DFT results

Task: estimate the HISS result for the (100) surface plane of orthorhombic Rb2VCl3F (Immm) (6.3 Å film) (remark: not the ground state).
Answer: magnetization M 0.43 μB per atom

Task: estimate the DFT-r2SCAN result for the (001) surface plane of cubic Mn4CuS8 (F-43m) (4.6 Å film) (remark: not the ground state).
Answer: magnetization M 1.00 μB per atom

Q: What does BLYP give for the (001) surface plane of monoclinic Ir8Rh2Co (C2/m) (11.6 Å film)?
A: The magnetization M is 0.16 μB per atom.

Q: What does SCAN+rVV10 give for a 2D slab of monoclinic FeTa2S6 (C2/m) (1 layer)?
A: The magnetization M is 0.26 μB per atom.

Q: What does HSE06+D3(BJ) give for monoclinic Nb3ReSe8 (Cm)?
A: The magnetization M is 0.16 μB per atom.

Q: What does r2SCAN+rVV10 give for orthorhombic CoPt2Cu4 (Immm)?
A: The magnetization M is 0.30 μB per atom.

Task: estimate the DFT-PBEsol result for TiAl3Ir4Co16 (P-43m).
Answer: magnetization M 1.08 μB per atom

Q: What does HSE12s give for the (100) surface plane of tetragonal SrMnNiGe2 (I-4m2) (4.1 Å film)?
A: The magnetization M is 1.00 μB per atom.

Q: What does HSE12s give for monoclinic Ta4NbFe (C2/m)?
A: The magnetization M is 0.30 μB per atom.

Task: estimate the DFT-PBEsol result for the (110) surface of MnFePtNi3 (P4mm) (7.4 Å film).
Answer: magnetization M 1.45 μB per atom

Task: estimate the DFT-r2SCAN result for tetragonal CoPtCuAl5 (P4mm).
Answer: magnetization M 0.10 μB per atom

Task: estimate the DFT-PBEsol result for a film, in (100) orientation, of Ti2Pt2In (about 7 Å thick (on the ordered crystal's own axes), with Cu for the outermost Pt).
Answer: magnetization M 0.06 μB per atom

Task: estimate the DFT (LDA) result for the (110) surface plane of inverse Heusler Mn2CoGe (8.0 Å film) (remark: doubtful: the run may have ended in a false, metastable or unconverged electronic or spin state).
Answer: magnetization M 1.12 μB per atom

Q: What does DFT-HSE06 give for the (010) surface plane of orthorhombic MnPt3Cu (Cmcm) (9.2 Å film) (remark: not the ground state)?
A: The magnetization M is 0.98 μB per atom.

Q: What does HISS give for the (10-10) surface plane of hexagonal CuAuO2 (P6_3/mmc) (5.2 Å film)?
A: The magnetization M is 0.04 μB per atom.

Q: What does AM05 give for CuAl2O4 (Fd-3m)?
A: The magnetization M is 0.14 μB per atom.